DFT results

orthorhombic MgSrRb2P2 in Ibam | r²SCAN+rVV10 | magnetic moment 0.0 μB per atom